A 2D sheet of BiSb3Se2Te4 (space group Cm) (1-layer) was studied in PBE+D3(BJ), where its ionization energy equals 5.01 eV. The (11-20) facet of ordered CdS0.5Se0.5 (space group R-3m) (d_slab = 7.8 Å) was studied in DFT (PBEsol), where its ionization energy equals 5.11 eV. The (010) facet of MgCaF4 (space group Cmmm) (d_slab = 7.1 Å) was studied in PBE+D3 (remark: doubtful: the cell isn't fully relaxed), where its ionization energy equals 8.68 eV. Within HSE06@PBE, the (100) surface of GeSiO4 (space group P-421m) (6.5 Å film) is found to have an ionization energy of 9.86 eV. The (010) facet of ordered Cd0.5Zn0.5Se (space group Pmc2_1) (d_slab = 14.4 Å) was studied in DFT (r2SCAN), where its ionization energy equals 5.84 eV. The (100) facet of lautite (CuAsS) (space group Pnma) (d_slab = 16.9 Å) was studied in BLYP, where its ionization energy equals 4.09 eV. The (11-20) facet of ordered Si0.5Ge0.25Sn0.25 (space group R3m) (6.1 Å film with H-terminated surfaces) was studied in hybrid DFT (HSE06), where its ionization energy equals 5.13 eV. The (100) facet of HfO2 (hafnium oxide) (space group Pca2_1) (d_slab = 7.8 Å) was studied in DFT (LDA) (remark: doubtful: a label or description may not fit the structure that was computed), where its ionization energy equals 7.53 eV. The (0001) facet of GaBa3N3 (space group P6_3/m) (d_slab = 8.5 Å) was studied in DFT (PBEsol), where its ionization energy equals 2.96 eV. Within DFT (r2SCAN), a 2D sheet of ordered GaTe0.5S0.5 (remark: doubtful) is found to have an ionization energy of 5.63 eV. The (001) facet of AlSc2N3 (space group Cmcm) (d_slab = 6.5 Å) was studied in DFT (LDA), where its ionization energy equals 3.90 eV. Within DFT (PBEsol), the (100) surface of TeSe (space group C2) (16.5 Å film) is found to have an ionization energy of 5.35 eV. Within PBEsol+D3(BJ), the (0001) facet of quartz (silica) (space group P3_121) (d_slab = 9.2 Å) is found to have an ionization energy of 8.41 eV. Experimentally, SiO2 (amorphous) has an ionisation energy of 9.4 eV. Within DFT (PBEsol), the (100) facet of orthorhombic copper germanium selenide (space group Imm2) (d_slab = 4.0 Å) is found to have an ionization energy of 4.78 eV. The (110) facet of half-Heusler PdScSb (d_slab = 11.1 Å) was studied in DFT (r2SCAN), where its ionization energy equals 3.87 eV. The (11-20) surface of BeZn2S3 (space group P3m1) (7.3 Å film) was studied in DFT (PBEsol), where its ionization energy equals 6.22 eV. The (001) facet of Cs3HF2 (space group Immm) (d_slab = 12.8 Å) was studied in PBEsol+D3(BJ), where its ionization energy equals 3.19 eV. A 2D sheet of Hf3S4Se2 was studied in revPBE, where its ionization energy equals 5.74 eV. Within HSE06@PBE, a 2D sheet of SnSSe (space group P-3m1) (1-layer) (remark: doubtful) is found to have an ionization energy of 6.77 eV. The (010) facet of CuAgS2 (space group P2_1/c) (d_slab = 7.0 Å) was studied in DFT (PBE), where its ionization energy equals 5.34 eV. Within hybrid DFT (HSE06), a sheet of BiSbTe3 (space group R3m) (2 layers) (remark: doubtful) is found to have an ionization energy of 4.97 eV. The (110) surface of MgGeP2 (space group I-42d) (8.2 Å film) was studied in HSE06@PBE, where its ionization energy equals 5.84 eV. The (110) facet of double perovskite MoCaBa2O6 (d_slab = 8.9 Å) was studied in DFT (PBEsol), where its ionization energy equals 5.16 eV. Within DFT (r2SCAN), the (100) facet of SrCl2 (strontium chloride) (space group Pnnm) (d_slab = 6.6 Å) is found to have an ionization energy of 7.78 eV.